compound  symmetry  system  functional  softest optical mode frequency at q = 0 (negative if unstable) [cm⁻¹]
LiMgP  R-3m, rhombohedral  -  PET-OMAD-S (machine-learned potential)  140.3
Sr2IrH5  I4mm, tetragonal  -  PBEsol  113.3
Mg3SnO  Pm-3m, cubic  -  PBEsol  157.1
2H-WSe2  P63/mmc  +2.25% shear strain between [1-100] and [11-20]  r²SCAN+D3(BJ)  22.05